Calculated properties

We ran WC on Mn3V3Si2 [Pn-3m] (remark: doubtful: it includes the strain energy of another functional's geometry) and found that its energy of mixing from Mn3Si and V3Si in the Fm-3m structure is 69.62 meV/atom.